Simulation summary

Co3RuAg6Cu6 [Pm]
functional: PBEsol
mean distance from Co to its 12 nearest neighbours: 2.644 Å
mean distance from Ru to its 12 nearest neighbours: 2.674 Å

antifluorite Be2C
functional: PBEsol+D3(BJ)
calculated band gap: 1.9 eV

tetragonal Fe4Al3 intermetallic [I4/mmm], (001) surface plane, 9.8 Å thick film
functional: PBEsol
surface energy: 1.3 J/m2

KH3Cu2P2O8F2 [C2/m], neutral O vacancy (site 1 of 3), 36-atom cell, from the pure elements
functional: r2SCAN
remark: doubtful: the run may have ended in a false, metastable or unconverged electronic or spin state
defect formation energy: 3.4 eV

BaAuGe2 [Cmcm], (001) surface, 4.5 Å film
functional: PBEsol
surface energy: 0.8 J/m2

Ca3LaAl8 [R3m], Ta substituting for Ca (next to 12 Al, 3 Ca and 1 La), 8.33% Ta
functional: OFR2
density of states within about 0.4 eV of the Fermi level: 0.495 states/eV per atom

orthorhombic Co3PdNi intermetallic [Cmcm]
functional: EAM (force field)
shear modulus (Hill average): 54.43 GPa
Young's modulus (Hill average): 147.5 GPa
Poisson's ratio (Hill average): 0.355
longitudinal speed of sound in a polycrystal: 5.055 km/s
transverse speed of sound in a polycrystal: 2.397 km/s
elastic Debye temperature: 350.8 K

BaCaZnAs2 [Cmc21], (110) surface, 8.4 Å film
functional: PBEsol
ionization energy: 3.1 eV